formula; space group; case; method; remark; γ_surf [J m-2]
tetragonal Ta₂VRe₂; I4mm; (110) surface; r2SCAN; -; 3.3
(ClO2)PF6; C2/c; (111) surface; r²SCAN+rVV10; perhaps lowered by a distortion; 0.3
monoclinic InGa₂Al₂Sb₅; C2; (102) surface; r2SCAN; -; 0.6
monoclinic Ga₄NbO₈; C2/m; (40-3) surface; r2SCAN; -; 0.9
cubic HfMo; Pm-3m; (310) surface; r2SCAN; -; 2.1
LiFe2CrRh2O8; P43212; (001) surface; r²SCAN+U; -; 1.7
Sr2Mg2Cu3Zn12; R-3m; (01-15) surface; r2SCAN; -; 1.0
hexagonal Ba₆CoSc₂Ta₃O₁₈; P-6m2; (10-10) surface, spin-restricted; r²SCAN+rVV10; may be polar; 1.8
orthorhombic Rb₂Cu₃Se₃; Cmcm; (132) surface; r²SCAN+rVV10; -; 0.3
tetragonal BaFe₂As₂; I4/mmm; (103) surface; r2SCAN; -; 0.7
tetragonal CsCuGeSe₃; P42₁2; (210) surface; r2SCAN; -; 0.2
monoclinic In₂O₃; C2/m; (001) surface; r2SCAN; -; 0.9